DFT results

K2MgCuH5 (Cmc2_1) by r2SCAN => hole mass (along a) 0.73 m_e, hole mass (along c) 2.4 m_e, hole mass (along b) 4.7 m_e
LiTlSr2Br6 (R3) by r2SCAN+rVV10 => hole mass (in the ab plane) 5.8 m_e, hole mass (along c) 5.5 m_e
HgCr2O7 (P3_2) by r2SCAN+rVV10 => hole mass (in the ab plane) 2.5 m_e, hole mass (along c) 13 m_e
ordered Mg0.5Zn0.5Se (P3m1) by r2SCAN => hole mass (in the ab plane) 1.6 m_e, hole mass (along c) 1.7 m_e
BaHo2NiO5 (Immm) by r2SCAN+U => hole mass (along a) 0.69 m_e, hole mass (along c) 2.9 m_e, hole mass (along b) 8.3 m_e
AcPdTaO6 (P-31c) by r2SCAN => hole mass (in the ab plane) 2.8 m_e, hole mass (along c) 2.8 m_e
Rb2PuSnSe4 (P2/m) by r2SCAN+rVV10 => hole mass (along a) 0.97 m_e, hole mass (along b) 1.9 m_e, hole mass (normal to the ab plane) 30 m_e
BeAlF5 (C2/c) by r2SCAN => hole mass (along [101]) 3.7 m_e, hole mass (along [10−1]) 4.6 m_e, hole mass (along b) 9.5 m_e
Sm5DyN6 (C2/m) by r2SCAN => hole mass (at 5° from [10−1]) 0.43 m_e, hole mass (across that direction) 0.45 m_e
Ba2ZnO3 (C2/c) by r2SCAN => hole mass (along a) 1.2 m_e, hole mass (normal to the ab plane) 19 m_e, hole mass (along b) 36 m_e
SrHg2Br6 (C2/m) by r2SCAN+rVV10 => hole mass (along a) 0.46 m_e, hole mass (along b) 1.1 m_e, hole mass (normal to the ab plane) 2.1 m_e
Na2Zr(OH)6 (P-3) by r2SCAN+rVV10 => hole mass (in the ab plane) 2.5 m_e, hole mass (along c) 11 m_e
SrHfCl6 (R-3) by r2SCAN+rVV10 => hole mass (in the ab plane) 8.5 m_e, hole mass (along c) 5.4 m_e
36H-SiC by r2SCAN => hole mass (in the ab plane) 1.2 m_e, hole mass (along c) 6.3 m_e; vs experiment: SiC (4H, P63mc): hole mass = 0.66 m_e (in the basal plane, 298 K), hole mass = 1.75 m_e (along c, 298 K)
CaRu2O6 (P-31m) by r2SCAN => hole mass (in the ab plane) 1.6 m_e, hole mass (along c) 3.3 m_e
KMn(SO4)2 (C2/m) by r2SCAN+U => hole mass (along a) 3.2 m_e, hole mass (along b) 8.2 m_e
ordered CdTe0.5Se0.5 (I-42d) by r2SCAN+rVV10 => hole mass (in the ab plane) 0.70 m_e, hole mass (along c) 0.65 m_e
Na5TbMo4O16 (I4_1/a) by r2SCAN => hole mass (in the ab plane) 12 m_e, hole mass (along c) 12 m_e
K3Fe2(PO4)3 (C2/c) by r2SCAN+U => hole mass (at 6° from c) 22 m_e
NbS3 (P2_1/c) by r2SCAN+rVV10 => hole mass (at 12° from the normal to the bc plane) 1.4 m_e, hole mass (at 12° from c) 1.7 m_e, hole mass (along b) 9.9 m_e
Sr2ScMoO6 (P2_1/c) by r2SCAN+U => hole mass (normal to the ab plane) 1.8 m_e, hole mass (along b) 4.8 m_e, hole mass (along a) 14 m_e
Na2S·5H2O (Cmcm) by r2SCAN+rVV10 => hole mass (along a) 3.1 m_e, hole mass (along c) 5.3 m_e, hole mass (along b) 26 m_e
SrAgScSe3 (P21/m) by r2SCAN => hole mass (along b) 0.28 m_e, hole mass (at 11° from the normal to the bc plane) 1.4 m_e, hole mass (at 11° from c) 3.3 m_e
Cs2RbInCl4 (P2/m) by r2SCAN+rVV10 => hole mass (along b) 2.2 m_e, hole mass (at 13° from a) 3.0 m_e, hole mass (at 13° from the normal to the ab plane) 4.0 m_e
K3In3OsO8 (R-3m) by r2SCAN => hole mass (in the ab plane) 6.1 m_e
C13H10CuN2O4 (P21) by r2SCAN+rVV10 => hole mass (at 6° from [101]) 11 m_e, hole mass (at 25° from a) 38 m_e, hole mass (along b) 48 m_e
K2CaNb2O7 (I4/mmm) by r2SCAN => hole mass (in the ab plane) 2.5 m_e
V4O5F7 (P1) by r2SCAN+U => hole mass (at 4° from c) 6.7 m_e, hole mass (at 5° from [1−10]) 34 m_e
LiAc2BiO6 (P2_1/c) by r2SCAN => hole mass (along b) 1.4 m_e, hole mass (at 17° from the normal to the bc plane) 1.9 m_e, hole mass (at 17° from c) 2.9 m_e
KCuPdSe5 (P21/m) by r2SCAN => hole mass (at 17° from c) 1.1 m_e, hole mass (at 17° from the normal to the bc plane) 1.4 m_e, hole mass (along b) 1.7 m_e
Sr2CaSe3 (P-3m1) by r2SCAN+rVV10 => hole mass (in the ab plane) 0.81 m_e, hole mass (along c) 0.80 m_e
MgIn2GeN4 (I-42m) by r2SCAN => hole mass (in the ab plane) 1.2 m_e, hole mass (along c) 1.2 m_e